Computed values

We ran MS1 on GaAlSTe2 in Cc and found that its calculated energy gap is 2.24 eV.
When the (110) facet of Pd-Cu compound Pd4Cu in I4/mmm (3.9 Å film) is calculated with HSE06 (remark: doubtful: it includes the strain energy of another functional's geometry), the surface energy σ is 1.50 J/m2.